Simulation summary

LDA gives orthorhombic NiCo<sub>3</sub>Si<sub>8</sub> (space group Cmmm) a D(E) averaged from about 0.4 eV below to about 0.4 eV above E<sub>F</sub> of 0.263 states/eV per atom.